Calculated properties

formula & space group & system & functional & remark & result \\
\hline
PdAgSn2 intermetallic & - & (11-20)-cut slab, thickness ≈ 10 Å & optB88-vdW & - & density of states N(E) averaged over approximately E_F ± 0.2 eV 0.435 states/eV per atom \\
hcp Ag & P63/mmc & (10-11) surface, 8.8 Å film & BLYP & - & density of states N(E) averaged over approximately E_F ± 0.2 eV 0.278 states/eV per atom \\
HgCu2GeSe2Te2 & Fmm2, #42 & (110) surface plane, film thickness 14.9 Å & vdW-DF3-opt2 & - & density of states N(E) averaged over approximately E_F ± 0.2 eV 0.274 states/eV per atom \\
Sc5GeS5 & C2/m, #12 & (100) surface plane, film thickness 11.0 Å & v2-sregTM & - & density of states N(E) averaged over approximately E_F ± 0.2 eV 0.415 states/eV per atom \\
Ni2AuInSb (nickel gold indium antimonide) & P3m1, #156 & (11-20) surface plane, film thickness 4.2 Å & r2SCAN & doubtful & density of states N(E) averaged over approximately E_F ± 0.2 eV 0.791 states/eV per atom \\
ScRuPtSn & I-4m2 & (100) surface, 8.6 Å film & r2SCAN+SOC & - & density of states N(E) averaged over approximately E_F ± 0.2 eV 0.451 states/eV per atom \\
LaCu2GaSn intermetallic & P4/nmm, #129 & (100) surface plane, film thickness 6.6 Å & r2SCAN+SOC & - & density of states N(E) averaged over approximately E_F ± 0.2 eV 0.792 states/eV per atom \\
Ir2Rh & P-3m1 & (0001) surface, 19.8 Å film & HSEsol & - & density of states N(E) averaged over approximately E_F ± 0.2 eV 0.884 states/eV per atom \\
Mg5Au3 & I4/mcm & (101) surface, 11.9 Å film & r2SCAN+SOC & - & density of states N(E) averaged over approximately E_F ± 0.2 eV 0.332 states/eV per atom \\
TaAu5 intermetallic & - & (10-10)-cut slab, approximately 13 Å in thickness, {11-20}-oriented with respect to the parent hexagonal axes & HSE06 & - & density of states N(E) averaged over approximately E_F ± 0.2 eV 0.421 states/eV per atom \\
TaWN (tantalum tungsten nitride) & P4/nmm, #129 & (100) surface plane, film thickness 4.6 Å & r2SCAN & - & density of states N(E) averaged over approximately E_F ± 0.2 eV 0.604 states/eV per atom \\
MoCr8 intermetallic & I4/mmm, #139 & - & HSE06 & - & density of states N(E) averaged over approximately E_F ± 0.2 eV 0.423 states/eV per atom \\
LaRhGe & I41md & - & PBEsol & - & density of states N(E) averaged over approximately E_F ± 0.2 eV 0.625 states/eV per atom; G_H 17.99 GPa; polycrystalline Young's modulus (Hill) 51.07 GPa; C11 140.1 GPa; C12 66.06 GPa; C13 100.1 GPa \\
PdAu4Ag3 & - & (100) film, about 10 Å thick ({110} on the underlying tetragonal axes), with Li for the outermost Ag & optB88-vdW & - & density of states N(E) averaged over approximately E_F ± 0.2 eV 0.297 states/eV per atom \\
TaNiGa intermetallic & P-6m2, #187 & - & PBEsol & - & density of states N(E) averaged over approximately E_F ± 0.2 eV 0.756 states/eV per atom; average v_F 2.872 10⁵ m/s; G_H 94.34 GPa; polycrystalline Young's modulus (Hill) 244.8 GPa; C11 344.8 GPa; C12 149.2 GPa \\
TaPtSe3Te & Cm & - & r2SCAN+D3(BJ) & - & density of states N(E) averaged over approximately E_F ± 0.2 eV 0.553 states/eV per atom \\
Pd6Zn2B (palladium zinc boride) & Fm-3m, #225 & (111) surface plane, film thickness 18.3 Å & BEEF-vdW & - & density of states N(E) averaged over approximately E_F ± 0.2 eV 0.262 states/eV per atom \\
Fe4Co4Ni5 intermetallic & I4/m, #87 & (100) surface plane, film thickness 8.9 Å & r2SCAN & - & density of states N(E) averaged over approximately E_F ± 0.2 eV 0.569 states/eV per atom; spin polarization around the Fermi energy -57.04 %; largest local magnetic moment (spin contribution) 3.330 Bohr magnetons \\
Mg2AuSn & P4/mmm & (110) surface, 11.5 Å film & HSE03+SOC & doubtful & density of states N(E) averaged over approximately E_F ± 0.2 eV 0.365 states/eV per atom \\
rhombohedral Po & - & (10-10) surface plane, film thickness 12.4 Å & r2SCAN & - & density of states N(E) averaged over approximately E_F ± 0.2 eV 0.247 states/eV per atom \\
EuZn2Sn2 intermetallic & P4/nmm, #129 & - & HSE06 & - & density of states N(E) averaged over approximately E_F ± 0.2 eV 0.154 states/eV per atom; spin polarization around the Fermi energy 6.19 %; largest local magnetic moment (spin contribution) 7.000 Bohr magnetons \\
Au5Cu4Ge (gold copper germanide) & P4/mmm, #123 & (101) surface plane, film thickness 12.2 Å & HSE06 & - & density of states N(E) averaged over approximately E_F ± 0.2 eV 0.223 states/eV per atom \\
YPd2Au8 & - & (100) film, about 7 Å thick (on the ordered crystal's own axes), with Ag for the outermost Au & WC+SOC & doubtful & density of states N(E) averaged over approximately E_F ± 0.2 eV 0.431 states/eV per atom \\
Zr3Pt2PdZn3 intermetallic & P-62m, #189 & - & PBEsol & - & density of states N(E) averaged over approximately E_F ± 0.2 eV 0.627 states/eV per atom; G_H 41.78 GPa; polycrystalline Young's modulus (Hill) 114.9 GPa; C11 227.2 GPa; C12 122.8 GPa; C13 143.8 GPa \\
Ta3V3Rh2 intermetallic & R32, #155 & (10-10) surface plane, film thickness 10.0 Å & optB88-vdW & - & density of states N(E) averaged over approximately E_F ± 0.2 eV 1.188 states/eV per atom \\
WCr intermetallic & Imma, #74 & (001) surface plane, film thickness 17.0 Å & PBEsol & - & density of states N(E) averaged over approximately E_F ± 0.2 eV 0.735 states/eV per atom \\
Mg2Ga2Al3 & C2/m & (100) surface, 4.7 Å film & r2SCAN & - & density of states N(E) averaged over approximately E_F ± 0.2 eV 0.377 states/eV per atom \\
YNiCuZn & R3m & - & HSE06 & - & density of states N(E) averaged over approximately E_F ± 0.2 eV 0.450 states/eV per atom; average v_F 6.542 10⁵ m/s \\
Nb3Cr & Fm-3m & (110) surface, 9.0 Å film & HISS & - & density of states N(E) averaged over approximately E_F ± 0.2 eV 0.910 states/eV per atom \\
SrNbIr & P4/nmm & (100) surface, 9.1 Å film & MS-PBEl & - & density of states N(E) averaged over approximately E_F ± 0.2 eV 1.142 states/eV per atom \\
HfCoSi2 (hafnium cobalt silicide) & Cmcm, #63 & (001) surface plane, film thickness 5.8 Å & r2SCAN & - & density of states N(E) averaged over approximately E_F ± 0.2 eV 0.585 states/eV per atom \\
Mg2FeGa3 intermetallic & P63/mmc, #194 & (10-10) surface plane, film thickness 13.5 Å & PBEsol & - & density of states N(E) averaged over approximately E_F ± 0.2 eV 0.455 states/eV per atom; largest local magnetic moment (spin contribution) 1.433 Bohr magnetons \\